Computed values

- La2YCl3 [C2/m]: optPBE-vdW (remark: doubtful: the reference from which the result counts may be unsound) ΔH_mix relative to YCl (R-3m) and LaCl (R-3m) -16.81 meV per atom